r2SCAN meta-GGA predicts that strontium peroxide in C2/c, monoclinic (-1.5% biaxial strain in the (001) plane) has a d_max from O to its first coordination shell of 1.500 Å and a perpendicular strain ε_⊥ along the (001) normal of 1.236 %. HSE06 hybrid DFT gives orthorhombic tridymite (SiO2) in C2221 (at 4.5 GPa) a d_max from O to its first coordination shell of 1.611 Å and a volumetric strain of -15.59 %.